Calculated properties

formula & symmetry & theory & result \\
\hline
Ba$_{7}$SiO$_{4}$(BO$_{3}$)$_{3}$Br & P6$_{3}$mc, #186 & r2SCAN shifted to the HSE06 gap & refractive index at 589 nm (across c) 1.81; refractive index at 589 nm (along c) 1.84 \\
GaCl$_{3}$ & C2/m, #12 & r2SCAN+rVV10 shifted to the HSE06 gap & refractive index at 589 nm (along b) 1.68; refractive index at 589 nm (at 57° from c) 1.74; refractive index at 589 nm (at 22° from a) 1.75 \\